Q: What does PET-MAD-S 1.6 (machine-learned potential) give for TiPdSi (P-62m)?
A: The Voigt–Reuss–Hill shear modulus is 83.07 GPa, the Young's modulus E in the Hill approximation is 214.2 GPa, the single-crystal elastic constant C11 is 282.3 GPa, the single-crystal elastic constant C12 is 102.2 GPa, the single-crystal elastic constant C13 is 133.0 GPa and the single-crystal elastic constant C33 is 228.2 GPa.

Task: estimate the PBEsol result for Ga4Al4AsSb7 (Cm).
Answer: Voigt–Reuss–Hill shear modulus 31.05 GPa, Young's modulus E in the Hill approximation 78.28 GPa, isotropic Poisson ratio (VRH) 0.260 and H_V (empirical estimate) 4.689 GPa

Task: estimate the PBEsol result for Tl5BiTe4 (C2/m).
Answer: Voigt–Reuss–Hill shear modulus 8.08 GPa, Young's modulus E in the Hill approximation 21.99 GPa, isotropic Poisson ratio (VRH) 0.361, v_L (polycrystal) 2.105 km/s and transverse elastic wave velocity in the polycrystal 0.983 km/s

Q: What does PET-OMat-S+D3(BJ) (machine-learned potential) give for Ti4Au4Al3Tl (P-43m)?
A: The Voigt–Reuss–Hill shear modulus is 53.02 GPa, the Young's modulus E in the Hill approximation is 138.9 GPa, the highest Γ-point phonon frequency of the simulation cell is 329.6 cm-1, the formation energy referenced to the F-43m phases of TiAuAl and TiAuTl is -0.347 meV per atom, the isotropic Poisson ratio (VRH) is 0.310 and the v_L (polycrystal) is 4.563 km/s.